Simulation summary

[r²SCAN] Sr/Hf co-substituted wurtzite GaN with cation-site fractions of 4.17% Sr and 4.17% Hf, stress-free, one quasi-random Ga44Sr2Hf2N48 cell, single domain (remark: not checked against measurements): stress-form piezoelectric constant (e33) = 0.90 C m⁻², stress-form piezoelectric constant (e31) = -0.41 C m⁻², stress-form piezoelectric constant (e15) = -0.29 C m⁻², e31,f = -0.68 C m⁻²
[HSE06 ΔSCF on r2SCAN geometries] amorphous In-Ga-Zn oxide (In:Ga:Zn = 1:1:4), O atom (neighbours Zn at 1.95 Å (which has 4 O), Zn at 1.97 Å (4 O), Zn at 1.99 Å (2 O), Zn at 2.01 Å (3 O); 2.48 Å from the defect) at an O vacancy holding one H (charge -1; as H on metal; the missing O was bonded to 1 In and 3 Zn; nearest metals Zn at 1.6 Å, Zn at 1.8 Å, In at 2.0 Å, Zn at 2.1 Å and Zn at 3.5 Å) (remark: not checked against measurements; a learned potential made the glass; it may ionize in a larger cell; metals trap two of the electrons, and in HSE06 such forms are almost never as stable as charge +1; without the cell's charged background, about 0.2 eV higher per unit of positive charge): O 1s chemical shift in binding energy, referenced to the average of all O sites in the defect-free film = -0.07 eV
[r²SCAN] Sb-doped Si3Ge (P-4m2, 3.12% of Ge sites substituted, 3.8×10²⁰ cm⁻³), ordered alloy, periodic array of neutral dopants, at the undoped r2SCAN lattice, no spin-orbit coupling (remark: the same calculation in HSE06 missed its lab check): electron optical mass parallel to c for the rigid-band host at equal carrier concentration = 0.362 m0, rigid-band optical mass m*_opt perpendicular to c of the undoped crystal at matched electron density = 0.479 m0
[GGA-PBEsol] β-Si3N4(0001) with 6.0 Si-H and 6.0 NH per nm², band of the bend of SiH bonded to three N (the lower in wavenumber of 2 such; 15 modes per cell), 1.5 nm² cell (remark: not checked against measurements; rough, from few k-points): in-plane IR intensity per cell (x + y) = 4500 km/mol
[HSE06 ΔSCF on r2SCAN geometries] silicon, pair made of N in an interstitial position and a Ge substitutional, charge -1, atom: Ge with 4 Si at 2.38 to 2.40 Å, part of the defect (remark: such values missed their lab check; one k-point can split like atoms by about 0.3 eV): Ge 2p XPS chemical shift vs. Ge on the Si site (q = 0) = -0.47 eV
[r²SCAN] IGZO (space group P2/m), pair made of an O self-interstitial and H in an interstitial position, with its cations ordered, in its lowest form at each charge (remark: not checked against measurements): algebraically smallest eigenvalue of P_ij, the elastic dipole tensor, in the +1 charge state with E_F at the valence-band edge (positive if the crystal expands) = 9.7 eV, middle eigenvalue of the elastic dipole tensor, charge state +1, E_F at the valence band maximum (positive for lattice expansion) = 15.1 eV, maximum eigenvalue of the elastic dipole tensor P_ij for q = +1 and E_F = E_VBM (positive = expansive) = 23.2 eV
[r2SCAN with a full core hole] amorphous mixed oxide of indium, gallium and zinc in the atomic proportions 1:3:2, O atom (neighbours Ga at 1.82 Å (which has 4 O), Ga at 1.87 Å (5 O), Zn at 2.01 Å (5 O); 3.31 Å from the defect) at an O vacancy (charge +2; the missing O was bonded to 1 In, 1 Ga and 1 Zn; nearest metals In at 2.4 Å, Zn at 2.4 Å, Ga at 3.2 Å, Ga at 3.3 Å and In at 3.4 Å) (remark: such values missed their lab check; a learned potential made the glass; includes a lasting rearrangement of the glass): shift in the O K-edge absorption threshold with respect to the same atom without the defect = -0.72 eV, O K-edge XAS centroid shift vs. the same atom in the defect-free structure = 0.15 eV
[r²SCAN] intermetallic ScAg2 (space group I4/mmm), r2SCAN structure: mean Fermi velocity v_F = 6.57 ×10⁵ m/s
[GGA-PBEsol] Zn/Ti co-substituted wurtzite Al0.67Sc0.33N with cation-site fractions of 4.17% Zn and 4.17% Ti, stress-free, one quasi-random Al28Sc16Ti2Zn2N48 cell: ε_⊥(0) relative to c at fixed strain = 10.46, static dielectric constant along c at fixed strain = 15.33
[r2SCAN + a Boltzmann size-effect model] B2 PdCu (space group Pm-3m), (001) top surface, current in that plane and perpendicular to [100], single crystal with fully diffuse surfaces (remark: not checked against measurements; its bulk resistivity comes from a calculation that missed its lab check): 295 K resistivity of a square nanowire, 5 nm × 5 nm cross-section = 30.4 micro-ohm cm, 295 K resistivity of a square nanowire, 10 nm × 10 nm cross-section = 17.8 micro-ohm cm, 295 K resistivity of a square nanowire, 20 nm × 20 nm cross-section = 11.0 micro-ohm cm
[RPBE//rev-vdW-DF2] reaction Ni(iPr-amd)2* → Ni(CH3CH(CH3)NC(CH3)NC(CH3)CH3)(iPr-amd)* + H* on Ni-terminated δ-Ni2Si(100) (axes b < a < c), iPr-amd: N,N'-diisopropylacetamidinate (remark: the barrier may be too low, as DFT didn't follow the whole path; the reactant is unbound in this method, so this means little): forward activation barrier from the adsorbed reactant = 1.11 eV
[r²SCAN] cadmium telluride (space group F-43m), Te-site N at the (111) ISF, charge -1 (remark: not checked against measurements): dopant segregation energy at the site closest to the fault plane, taken from the side of the polar fault with the lower dopant energy, negative values meaning segregation is favored = 0.031 eV, dopant segregation energy at the most favorable site near the fault, taken from the side of the polar fault with the lower dopant energy, negative values meaning segregation is favored = 0.015 eV
[r2SCAN+rVV10] fluorinated β-Ga2O3(010), with 11.6 F per nm², ligand transfer F* + AlCl(CH3)2 → CH3* + AlFCl(CH3), which hands CH3 to a top Ga atom (originally bonded to 3 F and 2 O; already with 1 CH3 in place of as many F), 1.37 nm² cell (remark: not checked against measurements; includes a rearrangement after desorption; the ligand ends on another atom; the surface is metastable, as it has a lower form): desorption energy of the gaseous reaction product = -0.48 eV
[ωB97M-V/SMD//B3LYP-D4] the aqueous reaction H2O + SiH2(SiH3)2 → SiH(OH)(SiH3)2 + H2, undissociated molecules at 1 mol/L in pure water, no explicit solvent (remark: checked against only a few measurements): ΔG of reaction (25 °C) = -41.3 kJ/mol, electronic reaction energy = -28.4 kJ/mol
[RPBE//r2SCAN+rVV10] am-HfO2 with 6.7 F per nm² of surface, ligand transfer F* + HI → I* + HF, which hands I to a top Hf atom (originally bonded to 5 F and 1 O), 1.19 nm² cell (remark: not checked against measurements; one patch of a glass that a learned potential made; the surface is metastable, as it has a lower form): reactant adsorption energy before reaction (negative means binding) = 0.07 eV, energy of reaction between the separated reactants and the separated products = 0.53 eV
[harmonic transition-state theory on optB88-vdW//rev-vdW-DF2] reaction Ru(CH3C(O)CC(CH3)O)(acac)2* → Ru(acac)2* + CH3C(O)CC(CH3)O* on Al-terminated RuAl(100), acac: acetylacetonate (remark: the same calculation in rev-vdW-DF2 missed its lab check on barriers): base-10 logarithm of the per-site reverse rate constant in s⁻¹ at 300 °C and unit coverages = -10.6
[LAK on r2SCAN geometries] a-InGaO (In:Ga = 1:2), O atom (bonded to 2 In and 2 Ga; 2.78 Å from the defect) at an O vacancy (charge +2; the missing O was bonded to 2 In and 2 Ga; nearest metals In at 2.1 Å, Ga at 2.4 Å, Ga at 2.5 Å, In at 2.5 Å and Ga at 3.6 Å) (remark: such values missed their lab check; a learned potential made the glass): ¹⁷O quadrupolar coupling constant C_Q = 3.72 MHz
[rev-vdW-DF2//r2SCAN+rVV10] tBuCOOH adsorbed on hydroxylated monoclinic ZrO2(-111), with 4.5 bridging OH per nm², coverage 0.75 per nm², intact (remark: not checked against measurements; at best metastable, as a reacted form is lower in r2SCAN+rVV10): adsorption energy (negative if bound) = -1.31 eV
[rev-vdW-DF2] TiCp adsorbed on Si-terminated C54-TiSi2(111) (remark: this method missed its lab check): formation energy (reference species: Ti(s), CH4(g), H2(g)) = 3.11 eV
[LC-ωPBE-D3(BJ)/SMD//B3LYP-D4 with no outer waters] the aqueous conversion of [Co(H2PO2)(H2O)5]⁺ (octahedral, quartet, ligand bound by 1 O) to [Co(H2PO2)(H2O)4]⁺ (trigonal bipyramidal, quartet, ligand bound by 1 O), balanced by liquid water; ligand, in any protonation state: hypophosphite (remark: not checked against measurements): change in standard Gibbs free energy at 25 °C = 16.3 kJ/mol
[HSE06-D3//r2SCAN+rVV10] Zr(OiPr)4 adsorbed on α-cristobalite SiO2(101) with 4.9 single silanols per nm², coverage 0.61 per nm², reacted: ZrC12H29O4 (with H from the surface, on O) (remark: the same calculation in r2SCAN+rVV10 missed its lab check; counts from the monomer, though the vapour can be largely dimers; other products may be lower): adsorption energy of the reacted state relative to the gas-phase molecule (negative if exothermic) = -2.00 eV
[PBEsol at r2SCAN's lattice] Si2N2O (space group Cmc21), F on O's site next to interstitial H, charge -2, C1 symmetry, local vibrational mode: the only one, mainly a stretch of Si-H (remark: the structure may be metastable in r2SCAN): harmonic wavenumber = 1691 cm^-1
[PBEsol ΔSCF on r2SCAN+rVV10 geometries] uncovered (111) face of rhodium, C atom (bonded to 3 H and C; one of 2 alike) of intact adsorbed AlMe2(OiPr), coverage 1.01 per nm² (remark: not checked against measurements; partly dissociated, with a bond stretched by over 18%; at best metastable, as a reacted form is lower): core-level C 1s binding-energy shift (relative to C bonded to 3 H and C in gaseous AlMe2(OiPr), after adding the adsorbate-free surface's work function) = -0.83 eV
[ωB97M-V/SMD//B3LYP-D4 with 12 explicit outer waters] binding of C2H2N3⁻ to [Au(H2O)2]⁺ in water to form [Au(C2H3N3)(OH)] and H2O, ligand, in any protonation state: 1,2,4-triazole (remark: this method missed its lab check; the method's mean absolute error on like measurements is 1.8 log units): log10 of the association constant at 25 °C = 12.6, standard Gibbs free energy change for the reaction at 25 °C = -72.1 kJ/mol
[r²SCAN] anatase titania (space group I4_1/amd), Ge substituting for Ti: Bader charge on Ge for defect charge state q = +2 = 2.60 e, Bader charge on Ge for defect charge state q = 0 = 2.60 e
[ωB97X-D3(BJ)] gaseous ReO2(NMe2)⁻, doublet, anion of: (dimethylamido)dioxorhenium: Hirshfeld charge on Re = 0.25 e, Hirshfeld charge on each O atom = -0.46 e, Hirshfeld (stockholder) charge on the dimethylamido moiety = -0.33 e, Hirshfeld N_α − N_β for the Re atom = 0.83, Hirshfeld ρ_s per O atom = 0.04, sum of Hirshfeld atomic spin populations over the dimethylamido ligand = 0.09
[LDA] polar orthorhombic HfO2 with Zr substituting for 75% of the cations, stress-free, one quasi-random Zr24Hf8O64 cell: lattice parameter a = 5.206 Å, lattice constant b = 5.007 Å, lattice parameter c = 5.022 Å
[r²SCAN] amorphous In-Ga-Zn oxide (In:Ga:Zn = 3:1:2), O atom (bonded to 3 In and 1 Ga; to 2 In and 1 Ga without the defect; 2.72 Å from the defect) at an O vacancy holding one H (charge +1; as H on metal; the missing O was bonded to 4 In; nearest metals In at 2.0 Å, In at 2.3 Å, In at 2.4 Å, In at 2.4 Å and In at 3.4 Å) (remark: such values missed their lab check; a learned potential made the glass; the structure isn't a minimum in HSE06; includes a lasting rearrangement of the glass; the sign means little, as η is near 1): ¹⁷O quadrupolar coupling constant C_Q = -2.38 MHz, EFG asymmetry parameter η = 0.94
[ωB97M-V/SMD//B3LYP-D4] third intermediate in the aqueous cleavage of the Si-O bond of SiF3-OGe(OH)3 (a cluster model of SiGe's oxide) by H3PO4, 3 further explicit waters, etchant at 1 mol/L, associative path; at this point: adduct: Wiberg index of the scissile Si–O bond to the leaving group = 0.41, IAO charge on the central Si atom = 1.97 e, IAO-derived partial atomic charge on the O being displaced = -0.80 e
[B2GP-PLYP-D3(BJ)//ωB97X-D3(BJ)] gas-phase dissociative electron attachment e⁻ + GaCl(OMe) → Ga(OMe) + Cl⁻ (remark: not checked against measurements): 0 K thermochemical threshold energy = -1.39 eV
[LC-ωPBE-D3(BJ)/SMD//B3LYP-D4] Si–Si bond scission by HF2⁻ in water for the silicon model cluster SiH(SiH3)(OH)–SiH3, 3 further explicit waters, etchant at 1 mol/L, associative path (remark: this method missed its lab check): free energy of the product complex with respect to the isolated reactants at 25 °C = -86.6 kJ/mol
[ωB97M-V//r2SCAN+rVV10] HCl on P-dimer-terminated InP(100)-(2×2) with an H coverage of one per dimer, coverage 0.72 per nm², intact (remark: not checked against measurements): adsorption energy (negative if bound) = -0.36 eV